Calculated properties

When the gas-phase dissociative ionization e⁻ + FeBr(CO)4 → Fe(CO)4 + Br⁺ + 2 e⁻ is calculated with B2GP-PLYP-D3(BJ)//ωB97X-D3(BJ) (remark: not checked against measurements; a ground state's spin is unsure; spin-contaminated), the thermodynamic threshold energy at 0 K is 14.42 eV.
We ran ωB97M-V//ωB97X-D3(BJ) on the gas-phase dissociative ionization e⁻ + Zr(NCO)(OMe)3 → Zr(OMe)3 + NCO⁺ + 2 e⁻ (remark: not checked against measurements) and found that its thermodynamic threshold energy at 0 K is 16.90 eV.
We ran r2SCAN-D4//ωB97X-D3(BJ) on the gas-phase dissociative ionization e⁻ + Zr(NMe2)3 → Zr(NMe2)2 + NMe2⁺ + 2 e⁻ (remark: not checked against measurements; a ground state's spin is unsure; the ion is taken intact, though it has a lower isomer) and found that its thermodynamic threshold energy at 0 K is 12.32 eV.
We ran ωB97M-V//ωB97X-D3(BJ) on the gas-phase ion-pair formation e⁻ + AlCl(NMe2)2 → AlCl(NMe2)⁺ + NMe2⁻ + e⁻ (remark: not checked against measurements) and found that its thermodynamic threshold energy at 0 K is 10.49 eV.
When the gas-phase dissociative ionization e⁻ + SiCl2(NH2) → SiCl2⁺ + NH2 + 2 e⁻ is calculated with CCSD(T)//ωB97X-D3(BJ) (remark: not checked against measurements), the thermodynamic threshold energy at 0 K is 12.34 eV.
We ran ωB97M-V//ωB97X-D3(BJ) on the gas-phase dissociative electron attachment e⁻ + RhCp(N2) → RhCp⁻ + N2 (remark: not checked against measurements; a ground state's spin is unsure) and found that its thermodynamic threshold energy at 0 K is 0.13 eV.
When the gas-phase dissociative electron attachment e⁻ + Te(OH)(OMe) → Te(OMe) + OH⁻ is calculated with CCSD(T)//ωB97X-D3(BJ) (remark: not checked against measurements), the thermodynamic threshold energy at 0 K is 1.13 eV.
When the gas-phase DEA pathway of RuH(CO)₄ with RuH(CO)₃⁻ as the ionic fragment and CO as the neutral fragment is calculated with B2GP-PLYP-D3(BJ)//ωB97X-D3(BJ) (remark: not checked against measurements), the thermodynamic threshold energy at 0 K is -1.05 eV.
We ran B2GP-PLYP-D3(BJ)//ωB97X-D3(BJ) on the gas-phase dissociative electron attachment e⁻ + WH2Cl → WHCl⁻ + H (remark: not checked against measurements) and found that its thermodynamic threshold energy at 0 K is 1.60 eV.
We ran ωB97M-V//ωB97X-D3(BJ) on the gas-phase ion-pair formation e⁻ + MoH(CO)2 → MoH(CO)⁻ + CO⁺ + e⁻ (remark: not checked against measurements; a ground state's spin is unsure) and found that its thermodynamic threshold energy at 0 K is 14.81 eV.
When SH⁻ formation from gaseous YCl₂(SH) by electron-induced ion-pair dissociation, leaving YCl₂⁺ is calculated with CCSD(T)//ωB97X-D3(BJ) (remark: not checked against measurements), the thermodynamic threshold energy at 0 K is 8.42 eV.
When MoHF₄⁻ formation by electron attachment to gas-phase MoHF₅ with loss of a neutral fluorine atom is calculated with CCSD(T)//ωB97X-D3(BJ) (remark: not checked against measurements; a large triples correction), the thermodynamic threshold energy at 0 K is 0.14 eV.
We ran r2SCAN-D4//ωB97X-D3(BJ) on the gas-phase DEA pathway of AlCl(OH)₂ with AlCl(OH)⁻ as the ionic fragment and OH as the neutral fragment (remark: not checked against measurements) and found that its thermodynamic threshold energy at 0 K is 3.53 eV.
We ran B2GP-PLYP-D3(BJ)//ωB97X-D3(BJ) on WS₂⁻ formation by electron attachment to gas-phase WS₃ with loss of a neutral sulfur atom (remark: not checked against measurements) and found that its thermodynamic threshold energy at 0 K is 2.86 eV.
We ran B2GP-PLYP-D3(BJ)//ωB97X-D3(BJ) on the gas-phase dissociative electron attachment e⁻ + PH2 → PH⁻ + H (remark: not checked against measurements) and found that its thermodynamic threshold energy at 0 K is 2.29 eV.
We ran PBE0-D3(BJ)//ωB97X-D3(BJ) on CF₃⁻ formation from gaseous CF₃CF₂CH₃ by electron-induced ion-pair dissociation, leaving CH₃CF₂⁺ (parent molecule: 1,1,1,2,2-pentafluoropropane) (remark: not checked against measurements) and found that its thermodynamic threshold energy at 0 K is 10.11 eV.
When the gas-phase dissociative ionization e⁻ + HfCl3Br → HfCl2Br + Cl⁺ + 2 e⁻ is calculated with CCSD(T)//ωB97X-D3(BJ) (remark: not checked against measurements), the thermodynamic threshold energy at 0 K is 18.09 eV.
When the process InHI(g) + e⁻ → InH(g) + I⁺(g) + 2e⁻ is calculated with ωB97M-V//ωB97X-D3(BJ) (remark: not checked against measurements), the thermodynamic threshold energy at 0 K is 11.86 eV.
When the gas-phase ion-pair dissociation e⁻ + CoI₃ → CoI₂⁺ + I⁻ + e⁻ is calculated with B2GP-PLYP-D3(BJ)//ωB97X-D3(BJ) (remark: not checked against measurements; a ground state's spin is unsure), the thermodynamic threshold energy at 0 K is 7.14 eV.
We ran PBE0-D3(BJ)//ωB97X-D3(BJ) on the gas-phase dissociative electron attachment e⁻ + B(SiMe3)Cl2 → B(SiMe3)Cl⁻ + Cl (remark: not checked against measurements; a ground state's spin is unsure) and found that its thermodynamic threshold energy at 0 K is 4.30 eV.
When the process AlOCl₂(g) + e⁻ → AlCl₂(g) + O⁺(g) + 2e⁻ is calculated with PBE0-D3(BJ)//ωB97X-D3(BJ) (remark: not checked against measurements), the thermodynamic threshold energy at 0 K is 18.24 eV.
When the ionizing electron–IrCl(PF₃) collision in the gas phase that yields the IrCl cation, a neutral PF₃ fragment and 2 free electrons is calculated with CCSD(T)//ωB97X-D3(BJ) (remark: not checked against measurements), the thermodynamic threshold energy at 0 K is 11.46 eV.
When the gas-phase dissociative electron attachment e⁻ + InMe2(GeH3) → InMe2⁻ + GeH3 is calculated with B2GP-PLYP-D3(BJ)//ωB97X-D3(BJ) (remark: not checked against measurements), the thermodynamic threshold energy at 0 K is 1.44 eV.
We ran r2SCAN-D4//ωB97X-D3(BJ) on SiBr⁻ formation by electron attachment to gas-phase SiHBr with loss of a neutral hydrogen atom (remark: not checked against measurements) and found that its thermodynamic threshold energy at 0 K is 1.46 eV.
We ran B2GP-PLYP-D3(BJ)//ωB97X-D3(BJ) on the gas-phase dissociative ionization e⁻ + Zn(OMe)2 → Zn(OMe)⁺ + OCH3 + 2 e⁻ (remark: not checked against measurements) and found that its thermodynamic threshold energy at 0 K is 11.90 eV.
When the gas-phase dissociative electron attachment e⁻ + Zr(iPr)(OMe)3 → Zr(iPr)(OMe)2 + OCH3⁻ is calculated with B2GP-PLYP-D3(BJ)//ωB97X-D3(BJ) (remark: not checked against measurements), the thermodynamic threshold energy at 0 K is 3.67 eV.
We ran ωB97M-V//ωB97X-D3(BJ) on the gas-phase reaction e + AsH(OH) → OH⁺ + AsH + 2e (remark: not checked against measurements) and found that its thermodynamic threshold energy at 0 K is 16.24 eV.
When the gas-phase dissociative ionization e⁻ + Si(iPr)F3 → Si(iPr)F2 + F⁺ + 2 e⁻ is calculated with r2SCAN-D4//ωB97X-D3(BJ) (remark: not checked against measurements), the thermodynamic threshold energy at 0 K is 24.38 eV.
When the gas-phase dissociative ionization e⁻ + TaF4(NHtBu) → TaF3(NHtBu) + F⁺ + 2 e⁻ is calculated with PBE0-D3(BJ)//ωB97X-D3(BJ) (remark: not checked against measurements), the thermodynamic threshold energy at 0 K is 23.45 eV.
We ran PBE0-D3(BJ)//ωB97X-D3(BJ) on the ionizing electron–Ru(C₄H₆)(CO)₃ collision in the gas phase that yields the Ru(C₄H₆)(CO)₂ cation, a neutral CO fragment and 2 free electrons (ligand: butadiene) (remark: not checked against measurements) and found that its thermodynamic threshold energy at 0 K is 8.95 eV.
When the gas-phase dissociative ionization e⁻ + SbMe2(SMe) → SbMe2 + SMe⁺ + 2 e⁻ is calculated with ωB97M-V//ωB97X-D3(BJ) (remark: not checked against measurements), the thermodynamic threshold energy at 0 K is 11.71 eV.
When the gas-phase dissociative electron attachment e⁻ + HfF4(SMe2) → HfF3(SMe2)⁻ (as loosely held pieces) + F is calculated with B2GP-PLYP-D3(BJ)//ωB97X-D3(BJ) (remark: not checked against measurements), the thermodynamic threshold energy at 0 K is 6.30 eV.